Sr10Al4Si6O in Immm, r2SCAN structure, axes a < b < c; r²SCAN; ballistic conductance per unit area across the (001) plane 0.0159 ×10¹⁵ S/m²; ballistic conductance per unit area across the (100) plane 0.128 ×10¹⁵ S/m²; ballistic conductance per unit area across the (010) plane 0.0129 ×10¹⁵ S/m²; ballistic conductance per unit area across the (110) plane 0.120 ×10¹⁵ S/m²; ballistic conductance per unit area across the (101) plane 0.123 ×10¹⁵ S/m²; ballistic conductance per unit area across the (011) plane 0.0150 ×10¹⁵ S/m²
orthorhombic Al4Pt4Ba3 in Cmcm, No. 63, r²SCAN geometry, b < a < c setting; GGA-PBEsol; ballistic conductance per unit area across the (001) plane 0.295 ×10¹⁵ S/m²; ballistic conductance per unit area across the (100) plane 0.276 ×10¹⁵ S/m²; ballistic conductance per unit area across the (010) plane 0.218 ×10¹⁵ S/m²; ballistic conductance per unit area across the (110) plane 0.250 ×10¹⁵ S/m²; ballistic conductance per unit area across the (101) plane 0.290 ×10¹⁵ S/m²; ballistic conductance per unit area across the (011) plane 0.258 ×10¹⁵ S/m²